compound & theory & result \\
\hline
Cd MOF-74 with Ni on 3 of six sites and H on its rings & r2SCAN-D4 & host–guest binding energy for PH$_{3}$ 90.6 kJ/mol; ρ 1.34 g/cm3; maximum inscribed sphere diameter 11.7 Å; diameter of the largest sphere that can pass through the pores 11 Å \\
Mg MOF-74 with Mn on 3 of six sites and F on its rings & the DFT code (rVV10) & host–guest binding energy for PH$_{3}$ 66.2 kJ/mol; host–guest binding energy for CO$_{2}$ 52.9 kJ/mol; maximum inscribed sphere diameter 11.6 Å; diameter of the largest sphere that can pass through the pores 10 Å \\
Mg-MOF-74 with Zn substituted at 3 of the six metal sites and F on the linker rings & PBE-D4 & host–guest binding energy for PH$_{3}$ 70.3 kJ/mol; ρ 1.21 g/cm3; diameter of the largest sphere that can pass through the pores 10 Å \\